AuAsCO in P2₁/m, #11, using the AgAsCO cell parameters | r2SCAN+D3(BJ) | lowest zone-centre optic mode frequency (negative when imaginary): 36.18 cm⁻¹
CsLiZnF₆ in P312, #149 | DFT-r2SCAN | lowest zone-centre optic mode frequency (negative when imaginary): 57.18 cm⁻¹
Zr₄AuCu in Cmmm, #65 | MACE-MPA-0 (machine-learned potential) | lowest zone-centre optic mode frequency (negative when imaginary): 41.42 cm⁻¹
2H-niobium disulphide in P6₃/mmc, #194, -1.2% (0001) biaxial strain | HSE06+D3(BJ) | lowest zone-centre optic mode frequency (negative when imaginary): 45.11 cm⁻¹